Calculated properties

Formula	Case	Method	Remark	Bond length d(O-Ti) [Å]	H···A distance as acceptor A in O–H···A [Å]	H···A distance as acceptor A in N–H···A [Å]
hydroxylated anatase TiO2(001), with 4.7 terminal OH per nm²	surface O atom (bonded to Ti; accepting an H bond from N, accepting an H bond from O; 0.3 Å below the adsorbate-free surface's top heavy atom) beside reacted Zr(NMe2)4 (turned into C8H26N4Zr (with H2 from the slab, on O)), coverage 0.78 per nm²	r2SCAN+rVV10	the real surface's full reconstruction is left out; other products may be lower	1.69	1.42	1.82